Simulation summary

| formula | system | method | remark | result |
|---|---|---|---|---|
| amorphous mixed oxide of indium, gallium and zinc in the atomic proportions 2:1:2 | O atom (bonded to 1 Ga and 3 Zn; 3.47 Å from the defect) at an O vacancy holding two H (charge +2; as one H on metal and a hydroxyl; the missing O was bonded to 2 In and 1 Zn; nearest metals In at 1.8 Å, Zn at 2.5 Å, Zn at 2.7 Å, In at 2.8 Å and Zn at 3.2 Å) | r²SCAN | not checked against measurements; a learned potential made the glass; the structure isn't a minimum in HSE06; includes a lasting rearrangement of the glass; without the cell's charged background, about 0.2 eV higher per unit of positive charge; with the core hole its sign may differ | initial-state O 1s binding energy relative to the average for oxygen in the defect-free film 0.32 eV; defect-induced initial-state shift in the O 1s binding energy of the same atom -0.16 eV |
| Re adatom on a free-standing 1T-SnS₂ monolayer containing a single top-layer S vacancy | at the energy maximum along the penetration reaction coordinate | r²SCAN+rVV10 | - | energy required to deform the sheet 1.78 eV |
| α-cristobalite SiO₂(101) with a single-silanol density of 4.9 nm⁻² | band of the C-C stretch of CH bonded to two C and Hf (the higher in wavenumber of 2 such; 4 modes per cell) at the reacting site after the step O-H* + HfCp2Me2 → O-Hf(C5H5)2Me* + CH4, computational cell 1.6 nm² in area | r²SCAN+rVV10 | such values missed their lab check in r2SCAN+rVV10; the product may have lower forms | harmonic freq. (intensity-weighted avg.) 1395 cm⁻¹; harmonic vibrational frequency upon H-to-D isotopic substitution 1364 cm⁻¹ |
| 4H-SiC | Mg-O pair (Mg_Si–O_C), 4H polytype, charge -1, spin 1/2, on the hexagonal site of C and the quasi-cubic site of Si, about Cs symmetry, nucleus: C with 4 Si at 1.88 to 1.90 Å, 3.57 Å from the atom with the most spin | HSE | - | principal ¹³C hyperfine coupling constant of smallest magnitude 14.3 MHz; ¹³C hyperfine principal value A_2 (intermediate in magnitude) 14.4 MHz; largest-magnitude principal value of the ¹³C hyperfine tensor 15.2 MHz; core contribution to A_iso(¹³C) 0.43 MHz |
| AlAs | missing As atom (V_As), N↑ − N↓ equivalent to 1 μB at q = +2 and 0 μB at q = +1 | HISS | one charge is never the lowest (negative U); such barriers missed their lab check, and real ones can be far lower | classical barrier to hole trapping by the defect in charge state +1, from configuration-coordinate curves 0.02 eV; Marcus barrier for hole capture in charge state +1 0.01 eV |
| dissociation of adsorbed Ni(CO)₂ into adsorbed Ni(CO) and CO on the Al-terminated Ni₂Al₃(101̄1) surface | - | r²SCAN+rVV10//rev-vdW-DF2 | this method puts whole depositions too far uphill | reaction energy at infinite separation of the adsorbed species 0.31 eV |
| reaction MoH2Cp2* → MoHCp2* + H* on Mo(111) | - | rev-vdW-DF2 | it probably has a faster way to split | imaginary frequency of the transition state (magnitude, rigid slab) 204 cm⁻¹; q_Bader(ads) at the TS -1.83 e; ZPE difference between transition state and initial state -0.03 eV |
| amorphous mixed oxide of indium, gallium and zinc in the atomic proportions 3:1:2 | O atom (bonded to 1 In and 3 Zn; 3.48 Å from the defect) at an O vacancy holding one H (charge -1; as H on metal; the missing O was bonded to 1 In, 1 Ga and 2 Zn; nearest metals Ga at 2.0 Å, Zn at 2.1 Å, Zn at 2.1 Å, In at 2.5 Å and Ga at 3.3 Å) | r²SCAN | not checked against measurements; a learned potential made the glass; it may ionize in a larger cell; metals trap two of the electrons, and in HSE06 such forms are almost never as stable as charge +1; without the cell's charged background, about 0.2 eV higher per unit of positive charge; with the core hole its sign may differ | initial-state O 1s binding energy relative to the average for oxygen in the defect-free film -0.17 eV; defect-induced initial-state shift in the O 1s binding energy of the same atom -0.19 eV |